DFT results

Co2 P1 [P-62m] by PBE => mass density 7.68 g/cc, ΔE vs. competing phases 77 meV per atom, cohesive energy per atom 5.01 eV per atom, DOS(EF) 1.15 per eV per atom [measured: Co2 P1 (Pnma): density = 7.55 g/cm³ (X-ray)]
Co5 F12 [P-1] by r2SCAN+U => enthalpy of formation -2.19 eV per atom
Mg1 Ni11 [P4/mmm] by r2SCAN => maximum local magnetic moment 0.84 Bohr magnetons, saturation magnetization 0.65 T, absolute value of the spin polarization at EF 67 %, energy of the lowest non-ferromagnetic order relative to the ferromagnetic state 40 meV per magnetic atom
Mo1 P4 Zr1 [Cm] by r2SCAN => shear elastic modulus 98 GPa, modulus of elasticity 240 GPa
C5 Gd1 Hf1 Ta3 [Cm] by r2SCAN => cell volume per atom 12.2 Å^3/atom
Mn1 O2 [I4₁/amd] by r2SCAN => mass density 4.76 g/cc [measured: Mn1 O2 (β, P42/mnm): density = 5.03 g/cm³]
YRhTe [F-43m] by PBE => enthalpy of formation -1.11 eV per atom
Na2 O6 Tc1 W1 [P2/c] by r2SCAN+U => mass density 6.22 g/cc, ΔE vs. competing phases 13 meV per atom